Simulation summary

compound	space group	method	result
Ca2Ir2Sn	C2/c	r2SCAN	principal EFG component V_zz at the Ca site 3.67 ×10²¹ V/m²; η_Q(Ca) 0.70; magnitude of e²qQ/h at the Ca site 3.62 MHz; max. NQR freq. (Ca) 0.735 MHz; principal EFG component V_zz at the Sn site -19.3 ×10²¹ V/m²; η_Q(Sn) 0.24
TiVCr	I4mm, No. 107	r2SCAN	principal EFG component V_zz at the Ti site -1.36 ×10²¹ V/m²; η_Q(Ti) 0.00; magnitude of e²qQ/h at the Ti site 8.11 MHz; max. NQR freq. (Ti) 1.74 MHz; principal EFG component V_zz at the V site 1.29 ×10²¹ V/m²; η_Q(V) 0.00
Y2Au3Al4Sn	P-4m2, No. 115	r2SCAN	principal EFG component V_zz at the Y site 5.53 ×10²¹ V/m²; η_Q(Y) 0.23; principal EFG component V_zz at the Sn site -15.2 ×10²¹ V/m²; η_Q(Sn) 0.00
Zn5Ga2Al12	Immm, No. 71	r2SCAN	principal EFG component V_zz at the Ga site -2.64 ×10²¹ V/m²; η_Q(Ga) 0.28; magnitude of e²qQ/h at the Ga site 10.9 MHz; max. NQR freq. (Ga) 5.54 MHz
KTa2Te4	C2/m	r²SCAN+rVV10	principal EFG component V_zz at the K site -2.36 ×10²¹ V/m²; η_Q(K) 0.12; magnitude of e²qQ/h at the K site 3.45 MHz; max. NQR freq. (K) 1.73 MHz; principal EFG component V_zz at the Ta site 12.6 ×10²¹ V/m²; η_Q(Ta) 0.72
MgB2S4	P21/c, No. 14	r2SCAN	principal EFG component V_zz at the Mg site -1.83 ×10²¹ V/m²; η_Q(Mg) 0.71; magnitude of e²qQ/h at the Mg site 8.81 MHz; max. NQR freq. (Mg) 2.44 MHz
Zn2CoTeO6	C2/c	r²SCAN+U	principal EFG component V_zz at the Zn site -2.54 ×10²¹ V/m²; η_Q(Zn) 0.84; magnitude of e²qQ/h at the Zn site 7.50 MHz; max. NQR freq. (Zn) 2.04 MHz; principal EFG component V_zz at the Co site 9.96 ×10²¹ V/m²; η_Q(Co) 0.55
sodium yttrium tetrafluoride (NaYF4)	P4/mmm, No. 123	r2SCAN	principal EFG component V_zz at the Na site -0.21 ×10²¹ V/m²; η_Q(Na) 0.00; magnitude of e²qQ/h at the Na site 0.517 MHz; max. NQR freq. (Na) 0.259 MHz; principal EFG component V_zz at the Y site 2.27 ×10²¹ V/m²; η_Q(Y) 0.00
Y4RhCu2Zn	R-3m, No. 166	r2SCAN	principal EFG component V_zz at the Rh site 1.40 ×10²¹ V/m²; η_Q(Rh) 0.00; principal EFG component V_zz at the Cu site 0.18 ×10²¹ V/m²; η_Q(Cu) 0.00; magnitude of e²qQ/h at the Cu site 0.959 MHz; max. NQR freq. (Cu) 0.479 MHz
TaPd2Zn	P4/mmm	r2SCAN	principal EFG component V_zz at the Ta site -1.28 ×10²¹ V/m²; η_Q(Ta) 0.00; magnitude of e²qQ/h at the Ta site 98.1 MHz; max. NQR freq. (Ta) 21.0 MHz; principal EFG component V_zz at the Pd site 0.21 ×10²¹ V/m²; η_Q(Pd) 0.00
Sc5Ir4Al	P4/mmm, No. 123	r2SCAN	principal EFG component V_zz at the Al site 0.88 ×10²¹ V/m²; η_Q(Al) 0.00; magnitude of e²qQ/h at the Al site 3.11 MHz; max. NQR freq. (Al) 0.932 MHz
Yb3Ag2Al7	R-3m, No. 166	r2SCAN	principal EFG component V_zz at the Ag site -3.67 ×10²¹ V/m²; η_Q(Ag) 0.00